We ran r²SCAN+rVV10 on γ-InSe (R3m) doped with As on 6.25% of the Se sites (1.1×10²¹ cm⁻³) (bulk layered crystal, periodic array of neutral dopants, site beside 3 In (in its layer's lower half, along z), at the undoped r2SCAN+rVV10 lattice, site symmetry 3m) (remark: not checked against measurements; another form is close in energy, and other methods may prefer it) and found that its (Δa/a)/N_dopant is -1.97 Å³ and its calculated band gap change due to dopant-induced lattice strain alone is -0.224 eV.